1. Ta$_3$NbRu$_5$Co in Cm, #8: PET-OMat-S (machine-learned potential) compression modulus 245 GPa
2. Ge$_2$SiC in R3m, #160, neutral $\mathrm{V_{Ge}}$ defect (4-fold site), 28-atom supercell: r2SCAN meta-GGA (remark: doubtful: the average over energy may be far from the value at the Fermi level itself, and can even change the other way) electronic density of states near the Fermi level (within about 0.4 eV) 0.102 states/eV per atom
3. HfTiNbSi$_6$ in Cm, #8, neutral $\mathrm{V_{Si}}$ defect (next to 1 Nb, 5 Si and 4 Ti), 36-atom supercell: DFT-LDA electronic density of states near the Fermi level (within about 0.4 eV) 0.606 states/eV per atom
4. Sc$_5$MnCu$_4$ in P4/mmm, #123: SevenNet-0 (machine-learned potential) V/N 17.3 Å^3/atom